First-principles data

Q: What does r2SCAN + harmonic transition-state theory give for an N vacancy near the interface of SiO2 on GaN(1-100) (6.2 Å into the GaN from interface 1, total charge +1, reaction: the N vacancy + H2 → 2 H on its cations) (remark: one path at one site in one model; only H's modes are counted, with one too many at the saddle; no tunnelling; not checked against measurements)?
A: The deuterium kinetic isotope effect (kH/kD) for the backward reaction at 125 °C is 0.6 and the deuterium kinetic isotope effect (kH/kD) for the backward reaction at 400 °C is 0.7.

Task: estimate the harmonic transition-state theory on r2SCAN+rVV10//rev-vdW-DF2 result for the cyclo[C(CH3)CHCCHCH]* → cyclo[C(CH2)CHCCHCH]* + H* step on D0₂₃-ZrAl3(110) (Al termination) (remark: the same calculation in rev-vdW-DF2 missed its lab check on barriers).
Answer: decadic logarithm of the forward rate coefficient in s⁻¹ at 200 °C 0.1, decadic logarithm of the forward rate coefficient in s⁻¹ at 300 °C 2.2, decadic logarithm of the forward rate coefficient in s⁻¹ at 400 °C 3.7 and 300 °C reverse rate constant per site at unit coverages, log10(k/s⁻¹) 4.5

Task: estimate the RPBE//r2SCAN+rVV10 result for the reaction O-AlMeCl* + OH → O-AlCl(OH)* + Me (ligand's substitution by a radical; following O-H* + AlMe2Cl → O-AlMeCl* + CH4; the grafted Al is bonded to one O and one OH of the surface) on α-cristobalite SiO2(101) with 4.9 single silanols per nm² (1.63 nm² cell) (remark: not checked against measurements; a barrierless path may exist; the saddle may be that of another motion).
Answer: relative energy of the transition state (zero = separated reactants) -1.17 eV and reverse barrier from the adsorbed products 0.66 eV

Q: What does ωB97X-D3(BJ) give for the gas-phase ligand exchange Hf(N(CH3)2)3Cp + AlH3 → HfH(N(CH3)2)2Cp + AlH2(N(CH3)2)?
A: The distance between the newly bonded Hf and H atoms in the first product is 1.88 Å, the MBO(Hf–H) for the new bond in the first product is 0.98, the first product's Hirshfeld charge on hafnium is 0.54 e, the r_Al–N (new bond in product 2) is 1.77 Å, the Mayer bond order between the newly bonded Al and N atoms in the second product is 1.20 and the Hirshfeld charge on Al in the second product is 0.49 e.

Q: What does r2SCAN with a full core hole give for an O atom (neighbours Ga at 1.82 Å (which has 4 O), Ga at 1.84 Å (4 O), In at 2.24 Å (6 O); 1.98 Å from the defect) at an O vacancy (charge +2; the missing O was bonded to 1 In and 2 Ga; nearest metals Ga at 2.2 Å, Ga at 2.3 Å, In at 2.5 Å, Ga at 2.8 Å and Ga at 3.6 Å) in amorphous indium-gallium oxide (1:1 In:Ga) (broadened by 1 eV, energy scale aligned to the experimental peak of ZnO) (remark: not checked against measurements; a learned potential made the glass)?
A: The X-ray absorption cross-section σ at O K-edge peak 1 of 2 is 1.54 Mb and the O K-edge absorption cross section at the 2nd of 2 peaks is 0.66 Mb.

Task: estimate the HSE06 on r2SCAN geometries result for an O atom (bonded to 2 In and 2 Zn; 2.92 Å from the defect) at interstitial H (charge -1; as a hydroxyl; nearest metals Zn at 2.4 Å, Zn at 2.5 Å, Zn at 2.6 Å, Zn at 2.8 Å and In at 3.3 Å) in amorphous indium-zinc oxide (1:1 In:Zn) (remark: such values missed their lab check; a learned potential made the glass; it may ionize in a larger cell; metals trap two of the electrons, and in HSE06 such forms are almost never as stable as charge +1).
Answer: C_Q (e²qQ/h) of ¹⁷O 2.87 MHz

Q: What does r2SCAN+rVV10 give for near-interfacial V_O in an amorphous La2O3/HfO2 bilayer, both layers amorphous (0.5 Å into the amorphous HfO2 from interface 1, total charge 0, reaction: the O vacancy + H2 → 2 H on its cations) (remark: one path at one site in one model; may include a change elsewhere in the stack; a lower spin state wasn't relaxed; not checked against measurements)?
A: The transition-state energy relative to the isolated neutral site and gas-phase H2 is 1.41 eV.

Task: estimate the HSE06 on r2SCAN geometries result for an O atom (bonded to 2 In and 2 Zn; 2.86 Å from the defect) at an O vacancy holding one H (charge -1; as H on metal; the missing O was bonded to 2 In and 2 Zn; nearest metals Zn at 1.9 Å, In at 1.9 Å, Zn at 2.1 Å, In at 2.4 Å and Zn at 2.7 Å) in amorphous indium-zinc oxide (1:3 In:Zn) (remark: such values missed their lab check; a learned potential made the glass; it may ionize in a larger cell; metals trap two of the electrons, and in HSE06 such forms are almost never as stable as charge +1).
Answer: C_Q (e²qQ/h) of ¹⁷O 2.15 MHz

Q: What does r²SCAN give for a Ga atom (bonded to 4 O; 2.38 Å from the defect) at interstitial H (charge +1; as a hydroxyl; nearest metals Zn at 2.3 Å, Ga at 2.4 Å, Zn at 2.5 Å, Ga at 2.7 Å and Ga at 3.2 Å) in amorphous gallium-zinc oxide (2:1 Ga:Zn) (remark: not checked against measurements; a learned potential made the glass; includes a lasting rearrangement of the glass; without the cell's charged background, about 0.2 eV higher per unit of positive charge; with the core hole its sign may differ)?
A: The initial-state chemical shift of the Ga 1s binding energy from its mean in the defect-free film is 0.07 eV and the ΔEB(Ga 1s, initial state) with respect to the same site in the defect-free cell is 0.27 eV.

Task: estimate the HSE result for a Sb-for-Y substitution (Sb_Y) in cubic Y2O3 (charge -3, spin 1/2, on the Y site with 6 O at a mean 2.28 Å, about C2 symmetry, nucleus: Y with 6 O at 2.18 to 2.37 Å, 3.29 Å from the atom with the most spin, mean of 2 alike) (remark: this charge is never the stable one; the isotropic part lacks core polarization).
Answer: A_iso(⁸⁹Y) -5.77 MHz and A_dip(⁸⁹Y) (A∥ = A_iso + 2A_dip) -0.72 MHz

Q: What does PBEsol on HSE06 geometries give for the F-P pair (F_i–P_Si) in 4H-SiC (4H polytype, charge +1, spin 1/2, on the quasi-cubic site of Si, about C1 symmetry, nucleus: C with 1 P at 1.77 Å, 2 Si at 1.83 to 1.90 Å and 1 F at 2.02 Å, with the most spin) (remark: this charge is never the stable one)?
A: The A_iso(¹³C) is 61.5 MHz, the dipolar part of the ¹³C hyperfine interaction, (A∥ − A_iso)/2 is 58.5 MHz and the N↑ − N↓ in the atom's Voronoi cell is 0.598 electrons.

Q: What does r2SCAN+rVV10 give for Pca2₁ ZrO2 with 3.12% Al on cation sites and 1.56% Cl on anion sites (unstressed, one Zr31AlO63Cl SQS, +P to −P along the lowest unconstrained path located, 32 f.u. switched)?
A: The VTS per cation is 34.27 Å^3 and the calculated E_gap (at the transition state) is 4.54 eV.

Q: What does r²SCAN give for an O atom (bonded to 3 In and 1 Zn; 3.31 Å from the defect) at an O vacancy (charge +2; the missing O was bonded to 3 In; nearest metals In at 2.3 Å, In at 2.4 Å, In at 2.5 Å, Zn at 3.2 Å and In at 3.4 Å) in amorphous indium gallium zinc oxide with an atomic ratio of In:Ga:Zn = 2:1:2 (remark: such values missed their lab check; a learned potential made the glass; includes a lasting rearrangement of the glass)?
A: The C_Q (e²qQ/h) of ¹⁷O is 2.23 MHz and the η (EFG) is 0.37.

Q: What does binary-encounter-Bethe (BEB) theory on Hartree-Fock orbitals with an ωB97M-V threshold give for gaseous NbCl4(OSiMe3) (name: tetrachloro(trimethylsiloxo)niobium) (remark: not checked against measurements)?
A: The σ_ion (total, electron impact, 100 eV) is 26.9 Å², the σ_ion (total, electron impact, 200 eV) is 21.3 Å², the σ_ion (total, electron impact, 500 eV) is 12.5 Å² and the σ_ion (total, electron impact, 1000 eV) is 7.54 Å².

Task: estimate the harmonic transition-state theory on optB88-vdW//rev-vdW-DF2 result for the reaction CH2C(CH)CH2* → CH2CCH* + CH2* on Hf/N-terminated HfN(100) (remark: the same calculation in rev-vdW-DF2 missed its lab check on barriers).
Answer: decadic logarithm of the forward rate coefficient in s⁻¹ at 200 °C -3.7, decadic logarithm of the forward rate coefficient in s⁻¹ at 300 °C -0.7, decadic logarithm of the forward rate coefficient in s⁻¹ at 400 °C 1.4 and 300 °C reverse rate constant per site at unit coverages, log10(k/s⁻¹) 3.9

Q: What does RPBE//rev-vdW-DF2 give for the reaction SiCH3* → CH3* + Si* on Si-terminated NbSi2(10-12) precovered with 9.8 C per nm² (surface cell area 1.53 nm²) (remark: the surface itself rearranges; the layer rearranges into a lower form than its reference; the layer has a lower arrangement that the search missed; counts from the reactant's rearranged layer; the top may be too high, as its layer is in a higher form than the reactant's; the search may have missed a lower arrangement of the layer; may include a further rebuilding of the surface; the layer is metastable)?
A: The reaction barrier measured from the adsorbed reactant is 1.76 eV.